{"formula": "sapphire (aluminum oxide)", "case": "C–Ga defect pair (C_{O}–Ga_{Al}), charge -2, C1 symmetry, atom: the defect's C, with 1 Ga and 4 Al as neighbours", "xc": "r2SCAN", "remark": "the structure may be metastable in r2SCAN", "on-site force constant (stiffest axis, with all other atoms held) [eV/Å²]": 39.5, "on-site force constant (middle axis, with all other atoms held) [eV/Å²]": 31.0, "on-site force constant (softest axis, with all other atoms held) [eV/Å²]": 23.5}
{"formula": "beta-gallium(III) oxide", "sg": "C2/m", "case": "C in an interstitial position, charge 0, at a 3-fold site of O, C1 symmetry, atom: the defect's C, with 1 O and 2 Ga as neighbours", "xc": "r2SCAN", "on-site force constant (stiffest axis, with all other atoms held) [eV/Å²]": 62.5, "on-site force constant (middle axis, with all other atoms held) [eV/Å²]": 31.4, "on-site force constant (softest axis, with all other atoms held) [eV/Å²]": 7.76}
{"formula": "diamond cubic silicon", "sg": "Fd-3m", "case": "S–Cl defect pair (S_{Si}–Cl_{i}), charge +1, Cs symmetry, atom: the defect's S, with 3 Si and 1 Cl as neighbours", "xc": "r2SCAN", "on-site force constant (stiffest axis, with all other atoms held) [eV/Å²]": 11.1, "on-site force constant (middle axis, with all other atoms held) [eV/Å²]": 7.93, "on-site force constant (softest axis, with all other atoms held) [eV/Å²]": 7.65}
{"formula": "cubic scandia", "sg": "Ia-3", "case": "Mg–N defect pair (Mg_{Sc}–N_{O}), charge +2, C1 symmetry, atom: the defect's Mg, with 5 O and 1 N as neighbours", "xc": "r2SCAN", "on-site force constant (stiffest axis, with all other atoms held) [eV/Å²]": 16.2, "on-site force constant (middle axis, with all other atoms held) [eV/Å²]": 11.4, "on-site force constant (softest axis, with all other atoms held) [eV/Å²]": 10.8}
{"formula": "α-quartz silicon dioxide", "case": "H–O defect pair (H_{i}–O_{i}), charge +1, C1 symmetry, atom: the defect's O, with 1 H and 1 O as neighbours", "xc": "r2SCAN", "on-site force constant (stiffest axis, with all other atoms held) [eV/Å²]": 46.0, "on-site force constant (middle axis, with all other atoms held) [eV/Å²]": 27.7, "on-site force constant (softest axis, with all other atoms held) [eV/Å²]": 3.88}
{"formula": "beta-silicon nitride", "case": "C–O defect pair (C_{Si}–O_{N}), charge +1, Cs symmetry, atom: the defect's O, with 2 Si as neighbours", "xc": "r2SCAN", "on-site force constant (stiffest axis, with all other atoms held) [eV/Å²]": 45.2, "on-site force constant (middle axis, with all other atoms held) [eV/Å²]": 16.4, "on-site force constant (softest axis, with all other atoms held) [eV/Å²]": 7.81}
{"formula": "hafnon (hafnium orthosilicate)", "case": "B–F defect pair (B_{Si}–F_{O}), charge 0, Cs symmetry, atom: the defect's B, with 3 O as neighbours", "xc": "r2SCAN", "on-site force constant (stiffest axis, with all other atoms held) [eV/Å²]": 46.5, "on-site force constant (middle axis, with all other atoms held) [eV/Å²]": 37.4, "on-site force constant (softest axis, with all other atoms held) [eV/Å²]": 14.9}
{"formula": "monoclinic zirconium dioxide", "sg": "P2_1/c", "case": "La–H defect pair (La_{Zr}–H_{i}), charge -2, C1 symmetry, atom: the defect's H, with 2 Zr, 4 O and 1 La as neighbours", "xc": "r2SCAN", "on-site force constant (stiffest axis, with all other atoms held) [eV/Å²]": 6.16, "on-site force constant (middle axis, with all other atoms held) [eV/Å²]": 5.27, "on-site force constant (softest axis, with all other atoms held) [eV/Å²]": 2.98, "harmonic zero-point energy with H less that with D [meV]": 60}
{"formula": "4H-silicon carbide", "case": "N–vacancy defect pair (N_{C}–V_{Si}), 4H polytype, charge -1, Cs symmetry, atom: the defect's N, with 3 Si as neighbours", "xc": "r2SCAN", "on-site force constant (stiffest axis, with all other atoms held) [eV/Å²]": 30.2, "on-site force constant (middle axis, with all other atoms held) [eV/Å²]": 30.0, "on-site force constant (softest axis, with all other atoms held) [eV/Å²]": 10.5}
{"formula": "molybdenite (molybdenum disulphide)", "sg": "P6_3/mmc", "case": "O–H defect pair (O_{S}–H_{i}), 2H polytype, at the measured lattice, charge +1, C3v symmetry, atom: the defect's O, with 1 H and 3 Mo as neighbours", "xc": "r2SCAN", "on-site force constant (stiffest axis, with all other atoms held) [eV/Å²]": 58.1, "on-site force constant (middle axis, with all other atoms held) [eV/Å²]": 12.6, "on-site force constant (softest axis, with all other atoms held) [eV/Å²]": 12.5}
{"formula": "bixbyite indium(III) oxide", "case": "C–Mo defect pair (C_{O}–Mo_{In}), charge +3, C1 symmetry, atom: the defect's C, with 1 O, 1 Mo and 1 In as neighbours", "xc": "r2SCAN", "on-site force constant (stiffest axis, with all other atoms held) [eV/Å²]": 55.6, "on-site force constant (middle axis, with all other atoms held) [eV/Å²]": 15.5, "on-site force constant (softest axis, with all other atoms held) [eV/Å²]": 11.2}
{"formula": "InGaZnO4 (IGZO)", "sg": "P2/m", "case": "N–N defect pair (N_{O}–N_{O}), Ga and Zn ordered in rows, charge +3, C1 symmetry, atom: one of the defect's two N, with 1 N and 1 In as neighbours", "xc": "r2SCAN", "remark": "further local modes may be missing", "on-site force constant (stiffest axis, with all other atoms held) [eV/Å²]": 94.6, "on-site force constant (middle axis, with all other atoms held) [eV/Å²]": 6.93, "on-site force constant (softest axis, with all other atoms held) [eV/Å²]": 3.28}
{"formula": "baddeleyite-type hafnia", "case": "N–N defect pair (N_{i}–N_{i}), charge +2, at a 3-fold site of O, C1 symmetry, atom: one of the defect's two N, with 1 N, 1 O and 2 Hf as neighbours", "xc": "r2SCAN", "on-site force constant (stiffest axis, with all other atoms held) [eV/Å²]": 82.5, "on-site force constant (middle axis, with all other atoms held) [eV/Å²]": 43.9, "on-site force constant (softest axis, with all other atoms held) [eV/Å²]": 12.7}
{"formula": "ZB indium(III) phosphide", "case": "B-on-In substitution, charge 0, Td symmetry, atom: the defect's B, with 4 P as neighbours", "xc": "r2SCAN", "on-site force constant (stiffest axis, with all other atoms held) [eV/Å²]": 8.45, "on-site force constant (middle axis, with all other atoms held) [eV/Å²]": 8.44, "on-site force constant (softest axis, with all other atoms held) [eV/Å²]": 8.42}
{"formula": "2H-tungsten diselenide", "sg": "P6_3/mmc", "case": "vacancy–H defect pair (V_{Se}–H_{i}), 2H polytype, at the measured lattice, charge +1, C3v symmetry, atom: the defect's H, with 3 W as neighbours", "xc": "r2SCAN", "on-site force constant (stiffest axis, with all other atoms held) [eV/Å²]": 4.03, "on-site force constant (middle axis, with all other atoms held) [eV/Å²]": 2.49, "on-site force constant (softest axis, with all other atoms held) [eV/Å²]": 2.42, "harmonic zero-point energy with H less that with D [meV]": 48}
{"formula": "wurtzite aluminum nitride", "case": "Zn–H defect pair (Zn_{Al}–H_{i}), charge 0, C3v symmetry, atom: the defect's H, with 1 N and 1 Zn as neighbours", "xc": "r2SCAN", "on-site force constant (stiffest axis, with all other atoms held) [eV/Å²]": 42.8, "on-site force constant (middle axis, with all other atoms held) [eV/Å²]": 1.14, "on-site force constant (softest axis, with all other atoms held) [eV/Å²]": 1.10, "harmonic zero-point energy with H less that with D [meV]": 79}